- LiRuSb2O6 (space group R3): SevenNet-l3i5 (machine-learned potential) (remark: doubtful: it relaxed to a cell whose proportions differ from the given one's by over 8%) lowest optical phonon at the zone centre (negative if imaginary) 124.2 cm⁻¹
- Cs4Pt2S2TeSe (space group Cm): r2SCAN lowest optical phonon at the zone centre (negative if imaginary) 35.08 cm⁻¹, mean electronic relative permittivity 5.545, long-wavelength refractive index (mean over directions) 2.355
- CdZn2Se3 (space group P31m): r2SCAN lowest optical phonon at the zone centre (negative if imaginary) 45.50 cm⁻¹, mean lattice thermal conductivity at 300 K 5.867 W/(m K), lattice thermal conductivity across the c axis at 300 K 5.759 W/(m K), lattice thermal conductivity along the c axis at 300 K 6.084 W/(m K), mean lattice thermal conductivity at 300 K with a single isotope of each element 6.006 W/(m K)
- NbMoRhAl5 (space group Pmm2): MACE-MPA-0 (machine-learned potential) lowest optical phonon at the zone centre (negative if imaginary) 101.9 cm⁻¹
- TiSi2C3 (space group P3m1): r2SCAN lowest optical phonon at the zone centre (negative if imaginary) 141.9 cm⁻¹, mean lattice thermal conductivity at 300 K 135.7 W/(m K), lattice thermal conductivity across the c axis at 300 K 169.9 W/(m K), lattice thermal conductivity along the c axis at 300 K 67.13 W/(m K), mean lattice thermal conductivity at 300 K with a single isotope of each element 154.8 W/(m K)
- Ga2GeSe (space group I-42d), at 2 gigapascals: MACE-MPA-0+D3(BJ) (machine-learned potential) lowest optical phonon at the zone centre (negative if imaginary) 39.73 cm⁻¹
- RbMgTlF4 (space group I4mm): r²SCAN+D4 lowest optical phonon at the zone centre (negative if imaginary) 54.52 cm⁻¹, mean electronic relative permittivity 2.639, long-wavelength refractive index (mean over directions) 1.624, birefringence (extraordinary less ordinary index) -0.054
- Cu2InAlS4 (space group I-42m), -1.5% uniaxial strain along [001]: PBEsol lowest optical phonon at the zone centre (negative if imaginary) 69.09 cm⁻¹
- In2Al3GaAs4P2 (space group Cm), at 1 gigapascals: PET-OMat-S+D3(BJ) (machine-learned potential) lowest optical phonon at the zone centre (negative if imaginary) 21.44 cm⁻¹
- Sc5C3N (space group P6_3mc), applied [0001]–[1-100] shear of +1.5%: r2SCAN lowest optical phonon at the zone centre (negative if imaginary) 41.44 cm⁻¹
- MgCd4Se5 (space group R3m), ε_biax = +2.4% in the (0001) plane, all other strains zero: HSE06 lowest optical phonon at the zone centre (negative if imaginary) 27.40 cm⁻¹
- BaLaN (space group P4/nmm): SevenNet-l3i5 (machine-learned potential) (remark: doubtful: it relaxed to a cell whose proportions differ from the given one's by over 8%) lowest optical phonon at the zone centre (negative if imaginary) 28.64 cm⁻¹
- In2Ga3NAs4 (space group R3m), ε_biax = +3% in the (0001) plane, all other strains zero: r2SCAN lowest optical phonon at the zone centre (negative if imaginary) 38.04 cm⁻¹
- F (space group R-3m), at 1 gigapascals: vdW-DF-cx lowest optical phonon at the zone centre (negative if imaginary) 22.65 cm⁻¹
- Bi4Te4I3Cl (space group Cm): rVV10 lowest optical phonon at the zone centre (negative if imaginary) 18.44 cm⁻¹
- RbSrIrH6 (space group F-43m): PBEsol lowest optical phonon at the zone centre (negative if imaginary) 93.97 cm⁻¹, mean electronic relative permittivity 3.622, long-wavelength refractive index (mean over directions) 1.903, birefringence (extraordinary less ordinary index) 0.000
- YRhCuSi2 (space group I-4m2): PET-OMAD-S (machine-learned potential) lowest optical phonon at the zone centre (negative if imaginary) 140.5 cm⁻¹
- Ta3VW4 (space group Cmmm): PBEsol lowest optical phonon at the zone centre (negative if imaginary) 129.0 cm⁻¹, electron-phonon coupling constant λ 0.402, electrons' mean free path at 300 K 11.16 nm
- CaTlSbBr2F4 (space group C2): r2SCAN lowest optical phonon at the zone centre (negative if imaginary) -79.99 cm⁻¹, mean electronic relative permittivity 3.345, long-wavelength refractive index (mean over directions) 1.829
- TiPtAl2 (space group Fm-3m): EAM (force field) lowest optical phonon at the zone centre (negative if imaginary) 119.4 cm⁻¹
- BeMg3S2Se2 (space group R3m): PET-OMAD-S (machine-learned potential) lowest optical phonon at the zone centre (negative if imaginary) 41.37 cm⁻¹
- RbK4CuO2Te (space group P4/mmm), lattice fixed to that of RbK4CuO2Se: r2SCAN lowest optical phonon at the zone centre (negative if imaginary) 67.90 cm⁻¹, mean electronic relative permittivity 3.258, long-wavelength refractive index (mean over directions) 1.805
- Ca2Au3Si (space group R-3m), lattice fixed to that of Ca2Pd3Si: MACE-MPA-0 (machine-learned potential) lowest optical phonon at the zone centre (negative if imaginary) 42.62 cm⁻¹
- Ir4NiSi2 (space group R-3m), +4.5% biaxial strain parallel to (0001): PBEsol lowest optical phonon at the zone centre (negative if imaginary) 87.80 cm⁻¹
- CdHgZn3Te5 (space group Imm2): Stillinger-Weber (force field) lowest optical phonon at the zone centre (negative if imaginary) 34.11 cm⁻¹
- Sr3CaF8 (space group I4/mmm): HSE12s lowest optical phonon at the zone centre (negative if imaginary) 120.5 cm⁻¹
- AgTaO3 (space group R-3): r2SCAN lowest optical phonon at the zone centre (negative if imaginary) 74.31 cm⁻¹, mean lattice thermal conductivity at 300 K 2.065 W/(m K), lattice thermal conductivity across the c axis at 300 K 2.567 W/(m K), lattice thermal conductivity along the c axis at 300 K 1.061 W/(m K), mean lattice thermal conductivity at 300 K with a single isotope of each element 2.067 W/(m K)
- MgTiRhGa (space group F-43m): PBEsol lowest optical phonon at the zone centre (negative if imaginary) 168.1 cm⁻¹, mean electronic relative permittivity 23.51, long-wavelength refractive index (mean over directions) 4.848, birefringence (extraordinary less ordinary index) 0.000
- Cd2STe (space group Pmn2_1), at 1.5 gigapascals: PET-OMat-S (machine-learned potential) lowest optical phonon at the zone centre (negative if imaginary) 30.13 cm⁻¹
- Cd4Hg2S3TeSe2 (space group Cm), -2.4% biaxial strain parallel to (001): Stillinger-Weber (force field) lowest optical phonon at the zone centre (negative if imaginary) 52.39 cm⁻¹
- PbSn4O9 (space group C2): r2SCAN lowest optical phonon at the zone centre (negative if imaginary) 41.44 cm⁻¹
- K3LuBrCl5 (space group P1): HISS lowest optical phonon at the zone centre (negative if imaginary) 38.38 cm⁻¹